First-principles data

With PET-MAD-S 1.6 (machine-learned potential), we obtain for the platinum palladium silicide Pt4Pd2Si3 [Amm2] (strained +3.38% in shear between [010] and [100]) an E_strain of 2.971 meV/atom and a shear stress component of 1.939 GPa.

With r²SCAN, we obtain for the sodium manganese rhodium fluoride NaMnRhF6 [P42nm] a magnetic moment per atom of 0.0 μ_B/atom.